Within DFT-r2SCAN, PdAuZn [Cm, no. 8] is found to have an imaginary part of the dielectric constant due to interband transitions at 3 eV of 9.8 and an imaginary part of the dielectric constant due to interband transitions at 5 eV of 5.3.